{"formula": "(101)-oriented alpha-cristobalite SiO₂ with a silanol number of 4.9 OH/nm2 (all single silanols)", "case": "reaction O-H* + InMe2(dmp) → O-InMe(dmp)* + CH4 (first ligand exchange; dmp = 3-dimethylaminopropyl), in-plane supercell area of 1.63 nm²", "xc": "r2SCAN+rVV10", "remark": "not checked against measurements; includes a rearrangement after desorption", "energy required to desorb the gaseous product [eV]": -0.26}